Relaxed structures from a DFT study of interstitial O near the interface of Al2O3 on Al0.25Ga0.75N(0001)

They can include metastable forms and reference structures, such as a clean host or a free molecule. Learned potentials proposed many of the starting structures, and made any amorphous part.

A periodic cell (Al71Ga56H4N75O80, charge +2, net moment 2 μB), relaxed in r2SCAN:
286
Lattice="11.4785 0 0 -0.4415 11.47 0 -0.3357 -0.4538 23.5157" pbc="T T T"
N 3.498 0.89 0.008
N 5.585 3.178 0.036
N 2.538 3.994 0.111
N 10.961 4.793 0.115
N 7.857 5.495 0.071
N 0.804 10.09 0.054
N 0.364 1.68 0.189
N 8.734 2.398 0.162
N 4.719 6.29 0.2
N 6.923 8.591 0.188
N 6.543 0.164 0.318
N 1.744 7.08 0.271
N 10.052 7.841 0.325
N 3.953 9.331 0.251
N 9.118 10.919 0.332
Al 5.181 1.454 0.723
Ga 2.185 2.178 0.717
Ga 10.49 3.005 0.745
Ga 7.362 3.721 0.688
Ga 2.567 10.624 0.749
Ga 4.326 4.467 0.761
Ga 1.233 5.254 0.797
Ga 9.584 5.999 0.809
Ga 6.547 6.76 0.777
Al 3.494 7.573 0.839
Ga 0.365 8.351 0.844
Ga 10.964 11.338 0.795
Al 8.29 0.718 0.883
Ga 8.674 9.085 0.892
Al 5.671 9.837 0.857
N 5.18 1.392 2.673
N 2.162 2.168 2.693
N 10.531 2.971 2.699
N 7.404 3.728 2.683
N 4.323 4.489 2.721
N 6.53 6.794 2.735
N 3.407 7.557 2.728
N 2.56 10.667 2.712
N 10.964 11.37 2.74
N 8.251 0.682 2.767
N 1.252 5.303 2.752
N 9.621 6.011 2.764
N 0.404 8.304 2.788
N 8.734 9.083 2.81
N 5.669 9.892 2.75
Al 6.511 0.182 3.335
Al 3.447 0.929 3.321
Ga 0.377 1.696 3.339
Ga 8.75 2.486 3.327
Ga 5.646 3.196 3.305
Ga 2.557 3.974 3.332
Ga 4.76 6.281 3.344
Ga 3.873 9.361 3.33
Ga 10.964 4.748 3.367
Ga 7.841 5.502 3.351
Al 1.693 7.043 3.365
Ga 10.081 7.803 3.371
Ga 6.963 8.572 3.389
Ga 0.82 10.111 3.383
Ga 9.184 10.881 3.364
N 3.41 0.891 5.245
N 6.54 0.177 5.258
N 0.328 1.72 5.305
N 8.807 2.498 5.291
N 5.657 3.217 5.272
N 2.559 3.974 5.292
N 10.947 4.711 5.333
N 7.823 5.54 5.313
N 4.808 6.311 5.309
N 1.679 7.035 5.268
N 10.048 7.834 5.329
N 7.005 8.552 5.349
N 3.848 9.381 5.29
N 0.846 10.12 5.337
N 9.206 10.824 5.322
Ga 8.351 0.694 5.833
Ga -0.06 -0.086 5.936
Ga 5.166 1.444 5.857
Ga 2.11 2.193 5.93
Al 10.529 2.967 5.925
Ga 7.426 3.732 5.902
Ga 4.33 4.507 5.881
Ga 1.24 5.255 5.933
Ga 9.62 6.023 5.904
Al 6.542 6.798 5.901
Ga 3.44 7.574 5.903
Ga 0.36 8.323 5.922
Al 8.75 9.078 5.91
Ga 5.639 9.834 5.867
Al 2.567 10.626 5.917
N 8.38 0.725 7.799
N 5.169 1.435 7.839
N 10.529 2.917 7.846
N 4.289 4.485 7.834
N 6.546 6.805 7.8
N 8.762 9.094 7.823
N 2.59 10.6 7.83
N -0.023 -0.053 7.909
N 2.08 2.225 7.918
N 7.446 3.69 7.876
N 1.274 5.228 7.916
N 9.628 6.01 7.855
N 3.451 7.619 7.864
N 0.358 8.313 7.881
N 5.599 9.86 7.852
Ga 6.581 0.191 8.143
Al 8.785 2.469 8.419
Ga 5.635 3.22 8.436
Ga 4.77 6.292 8.405
Ga 6.978 8.608 8.437
Ga 9.238 10.871 8.443
Ga 3.398 0.913 8.507
Al 0.351 1.692 8.52
Al 2.586 3.969 8.468
Ga 10.934 4.735 8.48
Ga 7.855 5.521 8.454
Ga 1.694 7.052 8.487
Ga 10.072 7.785 8.495
Al 3.864 9.365 8.473
Ga 0.83 10.084 8.524
O 7.002 0.452 10.042
N 8.845 2.539 10.337
N 4.775 6.273 10.333
N 5.585 3.25 10.389
N 2.657 3.981 10.39
N 7.821 5.518 10.414
N 6.939 8.689 10.384
N 3.825 9.359 10.386
N 9.313 10.837 10.426
N 3.283 0.888 10.492
N 0.285 1.686 10.487
N 10.906 4.736 10.46
N 1.687 7.029 10.467
N 10.059 7.751 10.451
N 0.875 10.02 10.501
N 6.024 0.102 10.924
Ga 7.388 3.707 10.9
Ga 1.252 5.217 10.884
Ga 8.649 0.768 11.047
Al 10.517 3.003 11.025
Al 4.377 4.575 10.991
Ga 6.513 6.826 10.966
Ga 3.467 7.541 10.995
Ga 8.754 9.084 11.004
Ga 2.033 2.258 11.077
Ga 0.338 8.243 11.138
Al 5.518 9.684 11.095
Al 2.55 10.579 11.133
Ga 0.021 -0.198 11.183
Ga 4.896 1.649 11.167
Ga 9.547 6.005 11.177
O 7.296 3.352 12.741
O 1.185 5.032 12.718
O 6.592 7.298 12.733
O 10.401 3.045 12.847
O 4.728 4.751 12.757
O 3.847 7.419 12.803
O 9.046 8.942 12.827
O 5.333 9.785 12.817
O 2.599 10.768 12.941
O 4.64 2.081 12.953
O 1.829 2.464 12.993
O 9.001 6.064 13.022
O 0.225 7.875 13.048
O -0.254 10.721 12.995
H 8.524 0.645 13.399
Al 8.149 7.612 13.568
Al 8.767 2.982 13.677
Al 5.654 3.407 13.674
Al 0.502 3.634 13.681
Al 3.951 5.975 13.843
Al 0.835 6.389 13.803
Al 5.304 8.19 13.76
Al 4.15 10.625 13.87
Al 10.571 9.153 13.954
Al 3.222 2.236 14.079
O 8.678 1.158 14.246
Al 1.136 11.149 14.207
O -0.361 5.315 14.587
O 2.381 6.16 14.699
O 5.437 0.367 14.822
Al 9.336 5.69 14.838
O 6.949 8.519 14.772
O 4.142 3.595 14.905
O 5.1 6.705 14.937
O 4.214 9.225 14.919
O 0.415 0.799 15.027
O 9.605 7.587 14.984
O 2.999 0.752 15.064
O 6.725 2.845 15.092
O 9.026 3.909 15.079
O 0.722 9.646 15.132
O 9.433 10.176 15.091
Al 10.2 0.398 15.197
O 0.901 3.355 15.393
Al 6.88 1.061 15.48
O 7.516 5.815 15.525
Al 7.968 9.534 15.852
Al 6.502 7.196 16.044
Al 7.486 4.121 16.22
Al -0.11 4.733 16.345
O 7.258 11.075 16.337
Al 4.371 0.751 16.411
Al 0.514 1.931 16.511
Al 2.321 6.36 16.466
O 10.139 1.423 16.571
Al 4 8.998 16.618
Al 4.31 3.884 16.658
O 9.734 5.68 16.794
O 2.473 8.099 16.764
Al 0.963 9.13 16.799
O 0.697 6.157 16.89
Al 9.648 7.469 16.928
O 7.976 8.161 16.982
O 6.055 1.302 17.068
O 3.765 2.294 17.212
O 5.921 4.411 17.248
O 5.298 7.912 17.241
O 3.238 5.138 17.337
O 10.773 8.802 17.304
O 3.9 10.643 17.306
O -0.212 3.391 17.533
O 8.47 3.711 17.688
Al 7.133 0.285 17.936
O 1.37 1.214 17.886
Al 9.588 2.387 17.933
O 1.547 9.803 18.383
O 8.481 1.089 18.612
Al 9.083 5.249 18.573
O 9.717 7.098 18.849
Al 3.407 2.279 18.961
Al 5.059 7.567 18.974
Al 10.25 9.201 18.997
Al 1.483 -0.076 19.079
Al 5.918 4.562 19.088
O 5.875 10.687 19.068
O 2.126 3.555 19.227
O 3.728 8.718 19.246
O 8.644 10.015 19.177
Al 4.05 10.561 19.223
O -0.665 10.903 19.217
Al 0.281 3.336 19.325
Al 2.908 5.225 19.269
O 4.648 5.901 19.329
O 3.369 0.533 19.443
O 10.541 2.043 19.443
O 1.677 6.555 19.363
O 10.658 4.83 19.47
Al 1.928 8.361 19.529
Al 9.821 0.383 19.57
O 4.873 3.182 19.569
O 7.544 5.139 19.59
Al -0.185 6.56 19.692
Al 7.085 9.601 19.732
O 6.497 8.001 19.811
O 0.102 8.409 19.95
O 1.568 -0.335 21.015
O 6.724 1.964 21.237
O 0.537 3.5 21.209
O 3.038 5.032 21.177
O 3.964 10.529 21.172
O 9.282 0.522 21.29
O 2.037 8.591 21.342
O 3.411 2.201 21.383
O 5.806 4.68 21.435
O 10.805 6.269 21.449
Al 5.261 2.849 21.476
O 8.936 3.759 21.472
Al 7.602 5.052 21.533
O 7.216 9.682 21.498
Al 3.164 0.371 21.551
O 8.018 6.847 21.612
O 4.813 7.559 21.588
O 10.004 9.194 21.606
Al 0.462 9.525 21.622
Al 2.23 3.545 21.747
Al 10.594 4.45 21.72
Al 8.34 2.032 21.785
Al 4.468 5.81 21.848
Al 6.62 7.99 21.761
Al 3.66 8.921 21.903
Al 9.631 7.454 22.015
Al 8.734 10.391 22.031
H 0.025 1.204 22.683
H 6.243 -0.305 22.808
H 1.374 6.65 22.765

A periodic cell (Al71Ga56H4N75O80, charge -1, net moment 1 μB), relaxed in r2SCAN:
286
Lattice="11.4785 0 0 -0.4415 11.47 0 -0.3357 -0.4538 23.5157" pbc="T T T"
N 3.501 0.885 0.014
N 5.586 3.172 0.035
N 8.731 2.39 0.132
N 2.533 3.995 0.114
N 10.956 4.79 0.101
N 7.852 5.489 0.056
N 0.804 10.088 0.051
N 0.364 1.677 0.184
N 4.718 6.285 0.183
N 6.928 8.589 0.172
N 3.951 9.325 0.246
N 6.541 0.158 0.305
N 1.74 7.075 0.263
N 10.049 7.835 0.308
N 9.119 10.917 0.311
Al 5.182 1.454 0.72
Ga 2.19 2.175 0.715
Ga 10.481 3 0.731
Ga 7.356 3.712 0.67
Ga 2.57 10.621 0.748
Ga 4.329 4.46 0.75
Ga 1.225 5.248 0.793
Ga 9.578 5.993 0.795
Ga 6.544 6.755 0.762
Al 3.493 7.566 0.828
Ga 0.361 8.348 0.836
Al 5.67 9.829 0.846
Ga 10.961 11.335 0.791
Al 8.289 0.713 0.864
Ga 8.675 9.085 0.879
N 8.246 0.672 2.745
N 5.178 1.38 2.665
N 2.16 2.159 2.691
N 10.523 2.96 2.687
N 7.402 3.714 2.672
N 4.32 4.479 2.713
N 1.245 5.295 2.746
N 9.618 6.003 2.749
N 6.527 6.785 2.719
N 3.402 7.547 2.717
N 5.666 9.881 2.734
N 2.556 10.66 2.71
N 10.956 11.362 2.735
N 0.401 8.297 2.778
N 8.733 9.079 2.796
Al 6.509 0.172 3.33
Al 3.449 0.921 3.329
Ga 0.372 1.688 3.343
Ga 8.742 2.467 3.335
Ga 5.643 3.182 3.308
Ga 2.554 3.966 3.335
Ga 7.838 5.489 3.341
Ga 4.756 6.27 3.341
Ga 3.871 9.352 3.331
Ga 10.957 4.736 3.367
Al 1.688 7.035 3.363
Ga 10.077 7.795 3.369
Ga 6.961 8.564 3.384
Ga 0.815 10.105 3.386
Ga 9.173 10.878 3.373
N 6.533 0.158 5.233
N 3.415 0.882 5.247
N 0.323 1.708 5.3
N 8.795 2.467 5.291
N 5.649 3.192 5.267
N 2.552 3.963 5.287
N 10.938 4.693 5.324
N 7.82 5.524 5.293
N 4.801 6.295 5.298
N 1.672 7.023 5.26
N 10.046 7.822 5.319
N 7.003 8.537 5.332
N 3.842 9.37 5.281
N 0.839 10.113 5.332
N 9.189 10.819 5.324
Ga 8.311 0.668 5.892
Ga 5.183 1.411 5.901
Ga 2.108 2.178 5.945
Al 10.516 2.946 5.934
Ga 7.416 3.715 5.907
Ga 4.328 4.485 5.893
Ga 1.232 5.242 5.943
Ga 9.614 6.009 5.91
Al 6.539 6.782 5.892
Ga 3.436 7.564 5.908
Ga 0.358 8.314 5.932
Al 8.746 9.068 5.915
Ga 5.64 9.832 5.884
Al 2.563 10.619 5.926
Ga -0.074 -0.096 5.954
N 8.325 0.694 7.845
N 10.511 2.893 7.838
N 4.283 4.462 7.833
N 9.626 5.995 7.849
N 6.544 6.775 7.772
N 8.767 9.079 7.808
N 5.596 9.819 7.827
N 2.587 10.596 7.826
N -0.038 -0.065 7.909
N 5.186 1.399 7.863
N 2.073 2.214 7.917
N 7.433 3.673 7.853
N 1.263 5.216 7.914
N 3.442 7.605 7.856
N 0.361 8.307 7.879
Ga 6.554 0.129 8.377
Al 8.758 2.445 8.441
Ga 4.769 6.277 8.405
Ga 6.983 8.572 8.428
Ga 3.411 0.912 8.548
Al 0.341 1.679 8.542
Ga 5.634 3.189 8.48
Al 2.578 3.956 8.483
Ga 10.92 4.705 8.5
Ga 7.846 5.492 8.46
Ga 1.691 7.042 8.509
Ga 10.072 7.775 8.5
Al 3.865 9.357 8.471
Ga 0.83 10.086 8.548
Ga 9.219 10.862 8.49
O 6.732 -0.084 10.25
N 8.766 2.472 10.31
N 4.772 6.266 10.313
N 5.58 3.214 10.407
N 2.641 3.983 10.389
N 7.82 5.495 10.394
N 10.08 7.742 10.444
N 6.97 8.614 10.355
N 3.882 9.412 10.372
N 9.252 10.851 10.434
N 3.317 0.904 10.5
N 0.284 1.679 10.48
N 10.887 4.686 10.462
N 1.704 7.034 10.477
N 0.878 10.04 10.513
Ga 1.236 5.209 10.899
Ga 8.368 0.691 11.027
Ga 7.381 3.686 10.953
Al 4.378 4.551 10.98
Ga 6.516 6.803 10.964
Ga 3.511 7.576 11.004
Ga 8.762 9.079 10.989
Al 5.651 9.839 10.953
Ga 2.049 2.248 11.095
Al 10.445 2.927 11.059
Ga 0.351 8.26 11.149
Al 2.578 10.615 11.148
Ga -0.039 -0.179 11.189
Ga 9.543 5.984 11.151
Ga 5.038 1.502 11.3
O 4.754 4.839 12.701
O 1.164 5.052 12.73
O 6.617 7.284 12.725
O 5.415 9.812 12.691
N 8.233 0.981 12.813
O 7.298 3.534 12.785
O 3.848 7.407 12.808
O 9.057 8.987 12.823
O 10.404 3.023 12.856
O 4.538 2.256 12.997
O 1.774 2.488 12.99
O 9.049 6.139 12.97
O -0.216 10.748 12.988
O 2.628 10.818 12.957
O 0.224 7.923 13.059
H 8.475 0.119 13.291
Al 5.68 3.511 13.599
Al 8.173 7.641 13.554
Al 8.696 2.615 13.684
Al 0.435 3.629 13.68
Al 5.314 8.189 13.689
Al 4.263 10.685 13.744
Al 0.802 6.416 13.797
Al 3.923 5.922 13.889
Al 10.568 9.248 13.941
Al 3.155 2.415 14.115
Al 1.569 -0.207 14.208
O -0.374 5.317 14.594
Al 9.3 5.633 14.732
O 2.331 6.254 14.706
O 6.963 8.507 14.747
O 5.44 0.405 14.806
O 4.269 9.282 14.827
O 3.964 3.928 14.854
O 8.948 3.9 14.935
O 5.081 6.73 14.937
O 0.34 0.864 15.047
O 9.614 7.583 14.976
O 2.94 0.908 15.089
O 6.493 2.945 15.112
O 9.422 10.203 15.131
O 8.687 1.429 15.18
O 0.748 9.754 15.153
Al 6.943 1.111 15.44
O 0.922 3.373 15.406
Al 10.131 0.435 15.456
O 7.522 5.829 15.481
Al 7.957 9.502 15.856
Al 6.501 7.188 16.008
Al 7.5 4.105 16.118
Al 4.424 0.795 16.325
Al -0.118 4.736 16.334
O 7.12 10.895 16.427
Al 2.302 6.401 16.467
Al 4.029 9.046 16.517
Al 0.602 1.915 16.563
Al 4.348 3.998 16.591
O 2.489 8.148 16.749
O 9.729 5.651 16.792
Al 0.988 9.186 16.786
O 0.694 6.142 16.937
Al 9.662 7.447 16.876
O 10.482 1.077 17.038
O 6.076 1.32 17.045
O 7.985 8.114 16.978
O 3.816 2.381 17.091
O 5.938 4.505 17.24
O 5.295 7.953 17.211
O 10.809 8.786 17.289
O 3.894 10.675 17.269
O 3.257 5.211 17.351
O -0.232 3.372 17.514
O 8.479 3.668 17.627
Al 7.108 0.268 17.909
Al 9.592 2.337 17.915
O 1.567 1.357 18.033
O 1.564 9.84 18.393
Al 9.075 5.214 18.52
O 8.443 1.084 18.622
Al 3.255 2.258 18.771
O 9.734 7.103 18.835
Al 5.058 7.59 18.929
Al 10.274 9.201 18.964
Al 1.519 -0.062 19.139
Al 5.894 4.56 19.053
O 5.871 10.694 19.092
O 2.091 3.613 19.205
O 8.676 10.01 19.178
Al 4.06 10.575 19.19
O -0.626 10.911 19.244
Al 0.259 3.347 19.317
Al 2.92 5.24 19.253
O 3.733 8.735 19.27
O 4.654 5.934 19.356
O 1.688 6.575 19.372
Al 9.832 0.387 19.517
O 3.421 0.553 19.477
O 10.504 2.082 19.497
O 4.783 3.206 19.523
O 10.648 4.83 19.468
Al 1.938 8.375 19.525
O 7.543 5.106 19.568
Al -0.182 6.563 19.659
Al 7.1 9.602 19.699
O 6.492 8.006 19.793
O 0.113 8.423 19.945
O 1.595 -0.326 21.038
O 6.71 1.99 21.21
O 0.541 3.506 21.212
O 3.03 5.042 21.18
O 3.982 10.533 21.194
O 9.277 0.514 21.261
O 2.04 8.597 21.345
O 3.41 2.212 21.439
Al 5.223 2.852 21.394
O 5.799 4.672 21.417
O 10.814 6.273 21.435
Al 3.2 0.387 21.546
O 8.933 3.76 21.467
Al 7.595 5.039 21.497
O 7.232 9.671 21.475
O 8.017 6.838 21.592
O 4.822 7.565 21.599
O 10.017 9.188 21.613
Al 0.466 9.525 21.614
Al 8.335 2.027 21.743
Al 2.233 3.552 21.744
Al 10.592 4.453 21.695
Al 6.623 7.99 21.735
Al 4.471 5.814 21.82
Al 3.667 8.926 21.892
Al 9.632 7.448 21.995
Al 8.743 10.39 22.004
H 0.029 1.201 22.677
H 6.23 -0.312 22.794
H 1.369 6.641 22.757

A periodic cell (Al71Ga56H4N75O80, charge -1, net moment 1 μB), relaxed in r2SCAN:
286
Lattice="11.4785 0 0 -0.4415 11.47 0 -0.3357 -0.4538 23.5157" pbc="T T T"
N 3.488 0.888 0.01
N 5.576 3.179 0.031
N 0.795 10.093 0.048
N 8.723 2.397 0.139
N 2.523 3.998 0.118
N 10.95 4.797 0.095
N 7.846 5.495 0.053
N 0.356 1.683 0.182
N 4.711 6.29 0.176
N 6.92 8.592 0.172
N 3.944 9.332 0.239
N 6.534 0.165 0.302
N 1.733 7.082 0.261
N 10.046 7.84 0.305
N 9.112 10.921 0.314
Al 5.172 1.459 0.717
Ga 2.179 2.18 0.722
Ga 10.479 3.009 0.732
Ga 7.348 3.721 0.673
Ga 2.559 10.625 0.747
Ga 4.319 4.469 0.753
Ga 1.217 5.256 0.797
Ga 9.574 6 0.797
Ga 6.536 6.759 0.762
Al 3.487 7.571 0.824
Ga 0.355 8.354 0.841
Al 5.663 9.836 0.844
Ga 10.956 11.342 0.792
Al 8.283 0.719 0.867
Ga 8.671 9.086 0.878
N 8.245 0.682 2.744
N 5.171 1.392 2.659
N 2.154 2.17 2.694
N 10.525 2.972 2.684
N 7.398 3.729 2.667
N 4.314 4.492 2.712
N 1.242 5.306 2.749
N 6.522 6.791 2.714
N 3.398 7.553 2.711
N 5.662 9.888 2.729
N 2.548 10.67 2.704
N 10.956 11.373 2.733
N 9.616 6.014 2.751
N 0.397 8.308 2.782
N 8.733 9.084 2.789
Al 6.504 0.181 3.322
Al 3.442 0.93 3.327
Ga 8.742 2.485 3.325
Ga 5.639 3.197 3.304
Ga 2.55 3.977 3.341
Ga 7.835 5.502 3.348
Ga 4.753 6.283 3.346
Ga 3.861 9.36 3.322
Ga 0.368 1.698 3.351
Ga 10.954 4.748 3.374
Al 1.686 7.046 3.369
Ga 10.073 7.806 3.379
Ga 6.962 8.57 3.377
Ga 0.811 10.117 3.396
Ga 9.174 10.882 3.367
N 6.531 0.172 5.22
N 3.409 0.894 5.241
N 0.322 1.719 5.309
N 8.802 2.497 5.272
N 5.651 3.216 5.259
N 2.553 3.975 5.294
N 10.941 4.71 5.331
N 7.821 5.542 5.299
N 4.803 6.315 5.303
N 1.672 7.037 5.266
N 10.044 7.839 5.329
N 7.011 8.544 5.316
N 3.827 9.38 5.262
N 0.837 10.129 5.341
N 9.196 10.823 5.308
Ga 8.332 0.689 5.846
Ga 5.634 9.823 5.843
Ga 5.177 1.434 5.872
Al 10.518 2.963 5.94
Ga 7.421 3.732 5.906
Ga 4.33 4.506 5.897
Ga 9.615 6.026 5.92
Al 6.543 6.803 5.908
Ga 3.435 7.583 5.919
Ga 0.357 8.329 5.943
Al 8.74 9.085 5.933
Al 2.564 10.631 5.932
Ga -0.083 -0.087 5.972
Ga 2.109 2.189 5.955
Ga 1.235 5.259 5.953
N 8.355 0.732 7.768
N 5.183 1.433 7.83
N 10.521 2.914 7.847
N 4.29 4.486 7.836
N 6.551 6.803 7.79
N 8.754 9.107 7.83
N 5.58 9.805 7.755
N 2.592 10.614 7.835
N -0.051 -0.053 7.928
N 2.085 2.224 7.933
N 7.443 3.696 7.853
N 1.273 5.234 7.924
N 9.632 6.016 7.86
N 3.445 7.628 7.867
N 0.362 8.324 7.889
Ga 6.564 0.14 8.208
Al 8.761 2.448 8.434
Ga 4.776 6.304 8.418
Al 0.347 1.688 8.546
Ga 5.644 3.212 8.46
Al 2.589 3.974 8.49
Ga 10.928 4.726 8.506
Ga 7.851 5.518 8.468
Ga 1.699 7.065 8.52
Ga 10.067 7.803 8.511
Ga 6.962 8.62 8.482
Al 3.888 9.381 8.494
Ga 9.179 10.898 8.533
Ga 3.436 0.923 8.552
Ga 0.829 10.105 8.552
O 6.504 11.175 9.909
N 8.774 2.464 10.306
N 4.781 6.287 10.327
N 5.602 3.252 10.395
N 2.664 3.998 10.4
N 7.835 5.506 10.412
N 6.966 8.618 10.418
N 3.918 9.454 10.396
N 3.407 0.919 10.528
N 0.317 1.685 10.49
N 10.908 4.697 10.472
N 1.725 7.057 10.486
N 10.094 7.754 10.458
N 0.89 10.065 10.519
N 9.231 10.878 10.485
Ga 7.414 3.691 10.908
Ga 1.259 5.231 10.904
Al 10.462 2.926 11.033
Al 4.401 4.581 10.986
Ga 6.522 6.825 10.983
Ga 3.542 7.612 11.037
Ga 8.757 9.089 10.997
Ga 2.085 2.253 11.088
Ga 0.366 8.275 11.148
Al 5.715 10.003 11.07
Al 2.599 10.617 11.148
Ga -0.053 -0.18 11.195
Ga 8.291 0.717 11.179
Ga 9.56 5.997 11.165
Ga 5.089 1.583 11.281
N 6.449 0.42 11.86
H 9.116 1.105 12.521
O 4.818 4.783 12.718
O 1.209 5.074 12.744
O 5.31 9.561 12.745
O 10.441 3.092 12.849
O 7.357 3.336 12.755
O 6.596 7.161 12.778
O 3.786 7.266 12.842
O 9.036 8.935 12.835
O 4.574 2.213 13.008
O 1.8 2.504 12.989
O 9.046 6.086 12.999
O -0.221 10.715 12.992
O 2.646 10.799 12.964
O 0.223 7.918 13.067
Al 5.728 3.457 13.58
Al 8.141 7.594 13.561
Al 8.818 2.749 13.658
Al 0.487 3.661 13.678
Al 5.253 8.047 13.718
Al 0.825 6.43 13.814
Al 4.264 10.553 13.77
Al 3.896 5.794 13.941
Al 10.548 9.211 13.925
Al 3.179 2.378 14.101
Al 1.58 -0.248 14.206
O -0.359 5.333 14.612
O 8.58 1.265 14.678
O 5.44 0.325 14.79
Al 9.315 5.641 14.78
O 2.313 6.22 14.771
O 6.939 8.463 14.771
O 3.915 3.922 14.857
O 4.211 9.186 14.886
O 0.334 0.831 15.008
O 8.97 3.876 15.001
O 5.062 6.635 14.981
O 9.599 7.561 14.995
O 2.945 0.895 15.089
O 6.487 2.937 15.124
O 9.433 10.165 15.116
O 0.777 9.732 15.167
Al 10.083 0.424 15.271
Al 6.929 1.061 15.4
O 0.88 3.361 15.408
O 7.522 5.807 15.505
Al 7.957 9.484 15.836
Al 6.484 7.163 16.03
Al 7.465 4.104 16.155
Al 4.411 0.765 16.313
Al -0.126 4.723 16.35
O 7.197 10.948 16.389
Al 0.526 1.907 16.517
Al 2.275 6.377 16.521
Al 4.329 3.986 16.596
Al 3.997 9.008 16.574
O 10.284 1.229 16.803
O 9.719 5.647 16.8
O 2.458 8.116 16.823
Al 0.977 9.184 16.802
Al 9.647 7.444 16.891
O 6.082 1.296 17.009
O 0.677 6.103 17.015
O 7.977 8.125 16.996
O 3.824 2.359 17.093
O 5.284 7.923 17.237
O 5.918 4.493 17.255
O 10.799 8.774 17.295
O 3.887 10.662 17.277
O 3.247 5.184 17.382
O -0.249 3.372 17.533
O 8.447 3.675 17.652
Al 7.118 0.262 17.894
Al 9.571 2.36 17.935
O 1.496 1.329 17.967
O 1.555 9.845 18.401
Al 9.064 5.224 18.539
O 8.436 1.082 18.632
Al 3.268 2.262 18.773
O 9.719 7.09 18.842
Al 5.049 7.581 18.959
Al 10.259 9.202 18.963
Al 1.493 -0.051 19.11
Al 5.883 4.557 19.075
O 5.863 10.692 19.07
O 2.085 3.587 19.21
O 8.66 10.009 19.198
Al 4.043 10.582 19.191
O -0.656 10.922 19.184
Al 0.255 3.334 19.317
Al 2.909 5.223 19.274
O 3.728 8.738 19.27
O 4.642 5.926 19.381
O 1.688 6.568 19.4
Al 9.806 0.376 19.542
O 3.384 0.561 19.455
O 10.513 2.049 19.473
O 4.777 3.197 19.529
O 10.631 4.817 19.488
Al 1.928 8.375 19.521
O 7.53 5.116 19.578
Al -0.184 6.557 19.654
Al 7.081 9.605 19.709
O 6.488 8.005 19.804
O 0.1 8.423 19.937
O 1.561 -0.316 21.021
O 6.699 1.982 21.214
O 0.529 3.493 21.21
O 3.022 5.027 21.186
O 3.96 10.546 21.177
O 9.269 0.518 21.275
O 2.029 8.61 21.34
O 3.399 2.207 21.44
Al 5.214 2.846 21.416
O 5.792 4.667 21.416
O 10.812 6.277 21.432
Al 3.169 0.389 21.546
O 8.923 3.756 21.465
Al 7.588 5.043 21.508
O 7.212 9.681 21.483
O 8.013 6.843 21.595
O 4.81 7.57 21.593
O 10.006 9.195 21.606
Al 0.455 9.53 21.615
Al 10.584 4.456 21.687
Al 6.616 7.992 21.744
Al 8.321 2.03 21.757
Al 2.219 3.542 21.752
Al 4.463 5.814 21.815
Al 3.656 8.934 21.888
Al 9.63 7.451 21.993
Al 8.73 10.389 22.012
H 0.024 1.208 22.676
H 6.226 -0.302 22.791
H 1.355 6.646 22.756
